Computed values

Compound	Symmetry	Case	Theory	Surface energy σ [J/m2]
In2SnTeO8(010) surface	Cmmm	d_slab = 7.0 Å	MACE-MPA-0 (machine-learned potential)	0.39